First-principles data

Q: What does DFT-PBEsol give for Pb2Pt3TeS (R3m) (+0.75% biaxial strain parallel to (0001)) (remark: doubtful)?
A: The near-Fermi-level density of states (DOS, window half-width ≈ 0.2 eV) is 0.277 states/eV per atom.

Q: What does DFT-PBE give for SnTiBa2O6 (Fm-3m) (remark: doubtful)?
A: The directional harmonic mean hole mass ⟨1/m_h*⟩⁻¹ is 1.144 m_0.

Task: estimate the DFT-PBEsol result for cubic Laves phase V2Hf.
Answer: a 7.217 Å, theoretical density 9.907 g/cm3, mean nearest-neighbour distance 2.699 Å, distance from vanadium to the closest atom in its first coordination shell 2.552 Å and distance from V to its farthest first-shell neighbor 2.552 Å
When V2Hf (Fd-3m) is measured, a = 7.4 Å (C15 Laves, 298 K) and the density is 9.3 g/cm³ (Laves C15).

Task: estimate the PET-OMat-S (machine-learned potential) result for HfGe4SiN8 (C2/m) (remark: without LO-TO splitting).
Answer: ω_max(Γ) 826 cm^-1

Q: What does PBE+rVV10L give for NbZrC2 (P4/mmm)?
A: The average volume per atom is 12 A^3/atom.

Task: estimate the HSE06@PBE result for cubic AlSb (+1.5% biaxial strain parallel to (110)).
Answer: calculated minimum direct band gap 1.658 eV
In the lab, unstrained AlSb (sphalerite, F-43m) shows a smallest direct gap of 2.38 eV.

Q: What does GFN1-xTB (tight binding) give for Mo3ReS8 (P-6m2) (+1% uniaxial strain along [11-20])?
A: The average volume per atom is 18 A^3/atom.

Q: What does DFT-PBE give for vacancy-ordered double perovskite Cs2MoCl6 (Fm-3m)?
A: The K_0 is 8 GPa.